{"formula": "C13H12N4O", "sg": "#4", "xc": "r2SCAN+rVV10", "effective mass of electrons [m_e]": 7.00}